First-principles data

[r2SCAN] HfRu2TiO8 (Cmm2): DOS within ~0.4 eV of E_F = 0.473 states/eV per atom, polycrystalline shear modulus in the Voigt-Reuss-Hill approximation = 99.71 GPa, Young's modulus (Voigt–Reuss–Hill average) = 265.1 GPa, Poisson's ratio (Hill) = 0.329, longitudinal acoustic velocity (polycrystalline average) = 7.462 km/s, polycrystalline shear wave velocity = 3.766 km/s
[r2SCAN] LaAg2Zn2 intermetallic (No. 69): DOS within ~0.4 eV of E_F = 0.674 states/eV per atom
[PBEsol] TiMnAlGa intermetallic (No. 139): DOS within ~0.4 eV of E_F = 0.700 states/eV per atom, degree of spin polarisation around E_F = -10.80 %, polycrystalline shear modulus in the Voigt-Reuss-Hill approximation = 77.54 GPa, Young's modulus (Voigt–Reuss–Hill average) = 194.7 GPa, largest normal-mode wavenumber at the simulation cell's Brillouin-zone center = 333.8 cm^-1, largest atomic spin magnetic moment = 2.353 μ_B
[optB86b-vdW] HgSnBiAs (I212121): DOS within ~0.4 eV of E_F = 0.240 states/eV per atom
[vdW-DF2] In2Al4N3As3 (No. 156), at the lattice parameters of Ga2Al4N3As3: DOS within ~0.4 eV of E_F = 0.098 states/eV per atom
[HSE06] tantalum niobium tungsten carbide TaNbWC2 (No. 10): DOS within ~0.4 eV of E_F = 0.382 states/eV per atom, largest normal-mode wavenumber at the simulation cell's Brillouin-zone center = 678.9 cm^-1
[MS-B86bl] BaCaMo4O8 (Amm2), +1.2% uniaxial strain along [001]: DOS within ~0.4 eV of E_F = 0.306 states/eV per atom
[vdW-DF-cx] titanium aluminum indium nitride Ti6AlInN2 (No. 225): DOS within ~0.4 eV of E_F = 1.093 states/eV per atom
[PBEsol] barium gallium oxide Ba3GaO5 (No. 140): DOS within ~0.4 eV of E_F = 1.024 states/eV per atom, polycrystalline shear modulus in the Voigt-Reuss-Hill approximation = 33.37 GPa, Young's modulus (Voigt–Reuss–Hill average) = 87.36 GPa, c11 = 111.8 GPa, c12 = 49.10 GPa, c13 = 59.08 GPa
[AM05] Mo3Mn3Ir3Si2Ge (No. 44) (remark: doubtful): DOS within ~0.4 eV of E_F = 0.417 states/eV per atom, degree of spin polarisation around E_F = 28.67 %, largest atomic spin magnetic moment = 2.635 μ_B
[PBEsol] HfTi2CN (No. 44): DOS within ~0.4 eV of E_F = 0.428 states/eV per atom, largest normal-mode wavenumber at the simulation cell's Brillouin-zone center = 660.0 cm^-1, excess enthalpy over a mechanical mixture of Immm HfTi2N2 and Immm HfTi2C2 = -23.49 meV per atom
[LDA] Pd9In2Sn intermetallic (No. 164): DOS within ~0.4 eV of E_F = 0.714 states/eV per atom
[r2SCAN] La4Al3PtGe4 (C2): DOS within ~0.4 eV of E_F = 0.423 states/eV per atom, largest normal-mode wavenumber at the simulation cell's Brillouin-zone center = 347.6 cm^-1, excess enthalpy over a mechanical mixture of I41md LaAlGe and I41md LaPtGe = 5.933 meV per atom
[PBEsol] V5Co intermetallic (No. 10): DOS within ~0.4 eV of E_F = 1.107 states/eV per atom
[HSE06] Cd2GeSiAs4 (I-42m): DOS within ~0.4 eV of E_F = 0.090 states/eV per atom
[PBEsol] Sc2ZrPdPt2 (C2/c): DOS within ~0.4 eV of E_F = 0.526 states/eV per atom
[PBEsol] Zn3LaAl8 (P3m1), on the lattice of Mg3LaAl8: DOS within ~0.4 eV of E_F = 0.466 states/eV per atom
[GAM] yttrium germanide YGe (No. 11): DOS within ~0.4 eV of E_F = 0.501 states/eV per atom
[r2SCAN+D3(BJ)] Ti3Se2S4 (No. 12): DOS within ~0.4 eV of E_F = 0.214 states/eV per atom, largest normal-mode wavenumber at the simulation cell's Brillouin-zone center = 364.9 cm^-1, excess enthalpy over a mechanical mixture of P-3m1 TiSe2 and P-3m1 TiS2 = 2.542 meV per atom
[PBEsol] HfNb2Au9 intermetallic (No. 164) (remark: doubtful: two programs disagree under PBEsol): DOS within ~0.4 eV of E_F = 1.381 states/eV per atom
[MS-B86bl] iron tantalum selenide FeTaSe3 (No. 11) (remark: not the ground state): DOS within ~0.4 eV of E_F = 0.404 states/eV per atom, degree of spin polarisation around E_F = -41.13 %, largest atomic spin magnetic moment = 2.717 μ_B
[WC] YB (P21/m): DOS within ~0.4 eV of E_F = 0.672 states/eV per atom
[AM05] Pt2GeSi (Pmn21), on the lattice of Ni2GeSi: DOS within ~0.4 eV of E_F = 0.203 states/eV per atom
[optB86b-vdW] Sr2Pd2Mn2SiGe3 (No. 5): DOS within ~0.4 eV of E_F = 0.597 states/eV per atom, degree of spin polarisation around E_F = 4.03 %, largest atomic spin magnetic moment = 2.996 μ_B